First-principles data

HgZn<sub>4</sub>S<sub>2</sub>Te<sub>3</sub> (R3m) by Stillinger-Weber (force field) => average volume per atom 25.7 Å³ per atom
NbPdSi (Pnma) by DFT-PBEsol => average volume per atom 14.8 Å³ per atom
Ba<sub>3</sub>Mg<sub>3</sub>AsP<sub>2</sub>H<sub>3</sub> (R3) by HISS => average volume per atom 21.5 Å³ per atom
Sn2Bi2STe4 (P-3m1) by rVV10 => average volume per atom 33.2 Å³ per atom